Computed values

Mg2CdC3N6 [C2/m] was studied in PBE0, where its computed band gap equals 4.86 eV.